hexagonal Ge1 Mn1 Pd1 (space group P-62m, no. 189) | r²SCAN | shear modulus 36 GPa | Young's modulus 99 GPa
V2GeC (space group P63/mmc) | anisotropic Eliashberg theory in r²SCAN | superconducting temperature by anisotropic Eliashberg theory in r2SCAN, with any correction for spin-orbit coupling 3.3 K
monoclinic Ag1 Ir1 Nd2 (space group P2_1/m, no. 11) | r²SCAN | bulk modulus 78 GPa
rhombohedral ordered ZnTe0.25Se0.75 (space group R3m, no. 160) | TASK | calculated excess of the least direct gap over the band gap in TASK 0.00 eV
tetragonal Fe1 Ta8 (space group I4/mmm, no. 139) | r²SCAN, with independent particles | film's extinction coefficient k at 193 nm 3.15 | film's refractive index n at 193 nm 1.65 | thickness for an optical density of 3 at 193 nm 34 nm
orthorhombic Ag1 Sr1 (space group Cmcm, no. 63) | r²SCAN | bulk modulus 30 GPa
tetragonal Ge1 In4 S3 (space group I4/mmm, no. 139) | r²SCAN | magnetic moment 0.00 μB/atom
orthorhombic Ga1 Ni1 Tb1 (space group Pnma, no. 62) | linear response in r²SCAN | electron-phonon coupling λ 0.581